Sn2HfO6 (P-31m, #162) / r²SCAN / static dielectric constant: 16.0
InSr2NaI2Br4 (P1, #1) / GGA-PBEsol / static dielectric constant: 9.4
ordered Sc0.625In0.375N (Pmmm, #47) / GGA-PBEsol (remark: doubtful) / static dielectric constant: 55.4
CsClF (I4/mmm, #139) / GGA-PBEsol / static dielectric constant: 10.0
MgCd5S6 (C222) / GGA-PBEsol / static dielectric constant: 9.1
aluminium tetraoxycarbide (Cmc21, #36), (001)-plane biaxial strain: +0.5% / r²SCAN / static dielectric constant: 6.0
LiTaIrAl (F-43m), at 8 GPa / r²SCAN / static dielectric constant: 29.4
hafnium germanate (I-4m2, #119) / GGA-PBEsol / static dielectric constant: 12.6
BaLi2Se2 (P-3m1, #164), in the unit cell of Li2SrSe2 / GGA-PBEsol / static dielectric constant: 9.4
ordered Sc2Se1.75S1.25 (C2, #5) / GGA-PBEsol (remark: doubtful) / static dielectric constant: 23.9
GaAl4Sb5 (Cm) / GGA-PBEsol (remark: doubtful) / static dielectric constant: 14.2
hexagonal LiO (P63/mmc), +4.5% shear strain between [0001] and [11-20] / r2SCAN+D3(BJ)-ATM / static dielectric constant: 8.5
CsNbO3 (P4mm) / GGA-PBEsol / static dielectric constant: 29.9
Li6SbO5I (F-43m) / r2SCAN+D3(BJ)-ATM / static dielectric constant: 8.8
In6WO12 (R-3), -3.6% uniaxial strain along [0001], other dimensions held / GGA-PBEsol / static dielectric constant: 36.8
ordered Sr2MgSb0.5As1.5 (Cm, #8) / GGA-PBEsol (remark: doubtful) / static dielectric constant: 15.8
InCa2KBr6 (R3, #146) / GGA-PBEsol / static dielectric constant: 9.3
ordered BeCdZn0.5Hg0.5S3 (Cm, #8), +2.25% shear deformation between [100] and [010] / r²SCAN / static dielectric constant: 10.9
PtPd2Cs2Se4 (Fmmm, #69), (010)-plane biaxial strain: +1.5% / r²SCAN / static dielectric constant: 9.5
ordered Li2SnSe1.5S0.5Te (P1, #1) / r²SCAN / static dielectric constant: 8.3
LiNa2Sb (P63/mmc, #194) / GGA-PBEsol (remark: doubtful) / static dielectric constant: 13.2
CsKLuInCl6 (R3) / r²SCAN / static dielectric constant: 10.7
Sn2Ge3SiN8 (R3m) / GGA-PBEsol / static dielectric constant: 18.9
GaLaSe2 (R-3m, #166) / GGA-PBEsol / static dielectric constant: 25.0